Calculated properties

## SrMgPCl in P3m1
DFT-LDA results
remark: without LO-TO splitting
highest phonon wavenumber at q = 0 (without LO–TO splitting): 318 cm^-1